According to r2SCAN+rVV10, zinc-blende ruthenium carbide has a density ρ of 8.12 g cm⁻³, an energy relative to competing phases of 381 meV per atom and a crystal binding energy relative to isolated atoms of 6.82 eV atom⁻¹.

According to r²SCAN, the (110) surface of TiPd8 (space group I4/mmm) has a surface energy σ of 1.62 J/m².